{"compound": "cubic diamond (C)", "system": "nearest-neighbor H_i–Sn_C pair, in its lowest form at each charge", "method": "DD-r²SCAN", "lowest eigenvalue of the elastic dipole tensor in charge state +1, with the Fermi level at the VBM (positive for lattice expansion) [eV]": 43.9, "elastic dipole P_mid (intermediate eigenvalue, positive for outward expansion of the crystal), charge +1, E_F = VBM [eV]": 61.3, "P_1 in the +1 charge state for E_F = E_v (elastic dipole principal values ordered P_1 ≥ P_2 ≥ P_3, positive for dilatation of the crystal) [eV]": 61.3}
{"compound": "Mn-doped (11-24)[1-100] symmetric tilt GB in hcp Ru", "system": "substituting for Ru 2.6 Å from the boundary plane, one solute atom per 0.65 nm²", "method": "r2SCAN meta-GGA", "remark": "this method missed its lab check", "segregation energy ΔE_seg from a bulk Ru substitutional site (negative if bound) [eV]": 0.00}
{"compound": "Au_2/m-HfO2(-111) with 2.3 terminal OH/nm² and 2.3 bridging OH/nm²", "system": "lowest form found, unreacted with the surface", "method": "DFT (PBEsol)", "remark": "the same calculation in r2SCAN+rVV10 missed its lab check", "binding energy per atom relative to isolated adatoms (positive = bound) [eV]": 1.36, "binding energy of one atom to the rest of the adsorbed cluster, relative to an isolated adatom (positive if bound) [eV]": 2.73, "E/atom above the bulk metal [eV]": 1.35, "average energy per atom needed to remove all atoms of the cluster from the surface to vacuum as free atoms [eV]": 2.39}
{"compound": "wurtzite AlN", "system": "point defect Os_Al, charge -1, spin 1, about C3v symmetry, nucleus: Al with 4 N at 1.87 to 1.93 Å, 3.27 Å from the atom with the most spin, mean of 3 alike", "method": "HSE06 hybrid DFT", "²⁷Al nuclear quadrupole coupling constant (NQCC) [MHz]": 4.85, "asymmetry of the EFG tensor": 0.71, "Voronoi spin population of the atom [electrons]": 0.004, "net s-electron spin within the atom's projector augmented-wave sphere [electrons]": 0.001, "site-projected net spin of p character (PAW sphere) [electrons]": 0.001}
{"compound": "single Hf adatom at a close-packed step of Mo(110)", "method": "transition-state theory on RPBE with r²SCAN+rVV10's prefactor", "remark": "the same calculation in r2SCAN+rVV10 missed its lab check on barriers", "intralayer hop rate per path on the terrace, 25 °C [s⁻¹]": 4.5e+06, "intralayer hop rate per path on the terrace, 100 °C [s⁻¹]": 5.5e+07, "intralayer hop rate per path on the terrace, 250 °C [s⁻¹]": 9.8e+08, "intralayer hop rate per path on the terrace, 400 °C [s⁻¹]": 4.8e+09}
{"compound": "the aqueous cleavage of the Si-H bond of Si(OSiH3)3-H (a cluster model of silicon's native oxide) by water (helped by ethylenediamine)", "system": "3 further explicit waters, etchant at 1 mol/L, associative path", "method": "ωB97M-V/SMD//B3LYP-D4", "remark": "this method missed its lab check", "ΔG_IM relative to the sum of the isolated reactants (adduct intermediate, T = 25 °C) [kJ/mol]": 23.8}
{"compound": "amorphous Ga-Zn mixed oxide with a molar Ga-to-Zn ratio of 1:5", "system": "O atom (neighbours Zn at 1.92 Å (which has 5 O), Zn at 1.94 Å (4 O), Ga at 1.95 Å (4 O), Zn at 2.02 Å (4 O); 3.64 Å from the defect) at interstitial H (charge -1; as H on metal; nearest metals Zn at 1.6 Å, Ga at 1.7 Å, Ga at 3.1 Å, Zn at 3.2 Å and Zn at 3.4 Å)", "method": "HSE06 on r²SCAN geometries", "remark": "such values missed their lab check; a learned potential made the glass; usually not the lowest form at this charge", "oxygen-17 quadrupolar coupling C_Q [MHz]": 1.76, "asymmetry η_Q of the quadrupole coupling tensor": 0.65}
{"compound": "an O vacancy with added N near the interface of amorphous Al2O3 on amorphous InGaZnO4", "system": "1.2 Å into the amorphous Al2O3 from interface 1", "method": "r2SCAN meta-GGA", "remark": "one site in one model; one charge is only metastable; includes a wider rearrangement of the stack; the same calculation in HSE06 missed its lab check", "ε(+2/+1) − E_VBM, a-InGaZnO4 [eV]": 2.15}
{"compound": "β-Si3N4(0001) with 6.0 NH2 and 6.0 NH per nm² after 4.0 NH2 per nm² were exchanged for F", "system": "one impact of a neutral 25 eV Ar atom, incident along the normal, on a line that passes 1.43 Å from F 0.2 Å below the top and 1.64 Å from H 0.8 Å below the top, slab at 0 K, at the moment of the greatest force on the projectile", "method": "PBEsol on r²SCAN geometries", "remark": "not checked against measurements; one trajectory, not a mean", "E_pot relative to the resting slab plus the isolated projectile [eV]": 10.82}
{"compound": "bare Ge(100), with buckled dimers (p(2×2))", "system": "band of the C-H stretch of CH3 bonded to N (the highest in wavenumber of 3 such; 3 modes per cell) at the reacting site after the step Hf(NMe2)4 → Hf(NMe2)3* + NMe2*, 1.3 nm² cell", "method": "rev-vdW-DF2", "remark": "the product may have lower forms", "average length of the stretching bonds [angstrom]": 1.110}
{"compound": "NbC", "space_group": "Fm-3m", "system": "point defect Ni_C, rich limits set by the pure elements or spontaneous vacancies, ignoring other compounds", "method": "r2SCAN meta-GGA", "remark": "not checked against measurements", "Ni impurity formation energy in the Nb-rich limit, referenced to bulk Ni [eV]": 1.91, "Ni impurity formation energy in the C-rich limit, referenced to bulk Ni [eV]": 1.97}
{"compound": "amorphous multicomponent oxide with In, Ga and Zn cations in a mole ratio of 1:3:6", "system": "Zn atom (bonded to 4 O; 4.00 Å from the defect) at interstitial H (charge +1; as a hydroxyl; nearest metals Zn at 2.5 Å, Zn at 2.5 Å, Zn at 2.6 Å, Ga at 3.1 Å and In at 3.6 Å)", "method": "LAK on r²SCAN geometries", "remark": "such values missed their lab check; a learned potential made the glass; includes a lasting rearrangement of the glass; the sign means little, as η is near 1", "⁶⁷Zn quadrupole coupling C_Q (eQV_zz/h) [MHz]": 8.3}
{"compound": "α-cristobalite SiO2(101) surface with 4.9 single silanol groups per nm²", "system": "band of the O-H stretch of hydrogen-bonded OH bonded to Si (2 modes per cell) at the reacting site after the step Hf-O-H* + SiH(NMe2)3 → Hf-O-SiH(NMe2)2* + HNMe2 (earlier: HfCl4 binds at O-H and loses Cl as HCl, then H2O replaces the grafted group's Cl with OH, releasing HCl (three times)), 1.6 nm² cell", "method": "r²SCAN+rVV10", "remark": "such values missed their lab check in r2SCAN+rVV10; the product may have lower forms", "ω_harm (intensity-weighted mean) [1/cm]": 3193, "harmonic frequency ω of the deuterated analog (D for H) [1/cm]": 2335}
{"compound": "4H-SiC", "space_group": "P63mc", "system": "S on C's site next to interstitial C, in its lowest form at each charge", "method": "r2SCAN meta-GGA", "remark": "not checked against measurements", "ΔV_rel (q = +1, E_F = E_V) [Å³]": 21.4, "trace of the relaxation volume tensor for q = +1, E_F at the CBM [Å³]": 21.7, "formation energy shift per percent of tensile biaxial (001) strain, q = +1, at E_F = E_V [meV/%]": -745, "strain derivative of the defect formation energy for uniaxial stress along [100] (tensile strain positive), charge state +1, E_F at the VBM, minimum over defect orientations [meV/%]": -402, "max. dE_f/dε over orientations (uniaxial stress ∥ [100], tensile ε > 0, q = +1, E_F = E_VBM) [meV/%]": -139}
{"compound": "HfSiO4", "space_group": "I41/amd", "system": "Co on Hf's site, charge 0, spin 5/2, about Cs symmetry, nucleus: O with 1 Si at 1.63 Å, 1 Co at 1.98 Å and 1 Hf at 2.23 Å, 1.98 Å from the atom with the most spin", "method": "HSE06 hybrid DFT", "smallest-magnitude principal value of the ¹⁷O hyperfine tensor [MHz]": -11.1, "¹⁷O HFC principal value A_ii (second largest in magnitude) [MHz]": -15.2, "largest-magnitude principal value of the ¹⁷O hyperfine tensor [MHz]": -20.1, "core spin-polarisation contribution to A_iso(¹⁷O) [MHz]": 2.83}
{"compound": "RuTi", "space_group": "Pm-3m", "system": "Ga migration by the vacancy mechanism, on Ru's site, paired with a vacancy of Ru", "method": "RPBE on r²SCAN geometries", "remark": "not checked against measurements; an upper bound; activation energies built on it missed their lab check", "E_m (3D) [eV]": 3.87, "highest saddle-point energy for solute jumps, relative to the most stable solute–vacancy pair [eV]": 3.12}
{"compound": "beta-Ga2O3", "space_group": "C2/m", "system": "nearest-neighbor N_O–Hf_Ga pair, in its lowest form at each charge", "method": "DD-r²SCAN", "remark": "not checked against measurements", "lowest principal value of the force dipole tensor at defect charge q = 0 (positive when it dilates the crystal) [eV]": 11.7, "intermediate principal elastic dipole component, charge 0 (sign convention: positive = expansive) [eV]": 12.8, "P_1 in the 0 charge state (elastic dipole principal values ordered P_1 ≥ P_2 ≥ P_3, positive for dilatation of the crystal) [eV]": 15.0}
{"compound": "bare Ir(111) surface", "system": "band of the Hf-Cl stretch of Cl bonded to Hf (2 modes per cell) at the reacting site after the step HfCl4 → HfCl3* + Cl*, 1.0 nm² cell", "method": "DFT (PBEsol)", "remark": "not checked against measurements; the product may have lower forms", "infrared intensity per cell for polarization perpendicular to the surface [km/mol]": 23}
{"compound": "NiCl2/SiH3CH3 thermal ALD of NiSi on Ni/Si-terminated NiSi(010), cell axes ordered b < a < c", "system": "doses: 10 Pa for 2 s then 100 Pa for 10 s, with 5 s purges", "method": "a mean-field microkinetic model on optB88-vdW//rev-vdW-DF2 (worse than guessing on published processes)", "remark": "this model missed its lab check; growth may be false or begin too cold, as the functionals may put it too far downhill; growth from the precursor alone may be false; some by-products' volatility is assumed; saturation is unsure, as dense layers rebuild the surface; self-limited growth, off the film's composition, with solid C favoured", "net Ni GPC at 100 °C [atoms/nm²]": 7.6, "net Si GPC at 100 °C [atoms/nm²]": 1.2, "net Ni GPC at 200 °C [atoms/nm²]": 8.4, "net Si GPC at 200 °C [atoms/nm²]": 0.46}
{"compound": "SnF4 (bulk)", "space_group": "I4/mmm", "system": "etch reaction SnF4(s) + 2 CO(g) → SnF4(CO)2(g)", "method": "r²SCAN+rVV10", "overall reaction energy, normalized per atom removed [eV]": 1.50}
{"compound": "regular Ge-Ge bond with an added H atom near the GeO2/Ge(001) interface", "system": "1.1 Å into the Ge from interface 1", "method": "r2SCAN meta-GGA", "remark": "one site in one model; the passivant doesn't stay bonded at the defect; the defect moves or rebonds away from this site; this method missed its lab check", "relaxed O-H bond length, charge -1 [angstrom]": 0.973, "harmonic O–H stretching wavenumber in charge state -1 [1/cm]": 3557, "anharmonic oxygen-hydrogen stretching wavenumber, charge -1 [1/cm]": 3313, "harmonic O–D stretching frequency, charge state -1 [1/cm]": 2590, "anharmonic fundamental O–²H stretch wavenumber, charge state -1 [1/cm]": 2461}
{"compound": "amorphous In-Zn mixed oxide with a molar In-to-Zn ratio of 2:1", "system": "In atom (with a share of the trapped electrons; neighbours O at 2.07, 2.14 and 2.22 Å; nearest metal Zn at 2.58 Å; 1.84 Å from the defect) at an O vacancy (charge 0; the missing O was bonded to 3 In and 1 Zn; nearest metals Zn at 1.8 Å, In at 1.8 Å, In at 2.5 Å, In at 2.7 Å and Zn at 3.8 Å)", "method": "HSE06 on r²SCAN geometries", "remark": "such values missed their lab check, which had only other elements; a learned potential made the glass; the sign means little, as η is near 1", "quadrupole coupling constant C_Q of ¹¹⁵In [MHz]": 321, "asymmetry η_Q of the quadrupole coupling tensor": 0.97}
{"compound": "amorphous Ga-Zn oxide (Ga:Zn = 5:1)", "system": "O atom (bonded to 2 Ga and 1 Zn; 2.88 Å from the defect) (the higher in coupling of 2 such) at an O vacancy with one H 4.0 Å away (charge +1; as H on metal; the missing O was bonded to 3 Ga; the metals nearest to the vacant site are Ga at 1.7 Å, Ga at 2.1 Å, Ga at 2.4 Å, Ga at 3.0 Å and Ga at 3.4 Å)", "method": "r2SCAN meta-GGA", "remark": "such values missed their lab check; a learned potential made the glass; includes a lasting rearrangement of the glass", "oxygen-17 quadrupolar coupling C_Q [MHz]": 6.10, "asymmetry η_Q of the quadrupole coupling tensor": 0.41}
{"compound": "CH2N(CH2)CH2 adsorbed on Pt(111)", "method": "optB88-vdW//rev-vdW-DF2", "remark": "the same calculation in rev-vdW-DF2 missed its lab check", "formation energy E_f with respect to gaseous CH4, NH3 and H2 [eV]": 1.95}